Computed values

Within DFT-r2SCAN, Rb2TcF6 in P-3m1, no. 164 is found to have a conduction-band effective mass of 44.00 m_0.
CaLa2Se4 in P2/m, no. 10 was studied in r2SCAN+rVV10, where its conduction-band effective mass equals 0.51 m_0.